Simulation summary

silanol-terminated SiO2 (α-cristobalite, (101) face) with 4.9 single ≡Si–OH sites per nm², C atom (in C4H10AlO; bonded to 3 H and C; one of 2 alike) of the adsorbed product of the step O-H* + AlMe2(OiPr) → O-AlMe(OiPr)* + CH4, coverage 0.61 per nm²
functional: r²SCAN ΔSCF on r²SCAN+rVV10 geometries
remark: its lab check passed, but had no case like this; the product may have lower forms
binding energy E_b of the carbon 1s level with respect to the vacuum level of the surface without adsorbates (calibrated to one measured line): 289.87 eV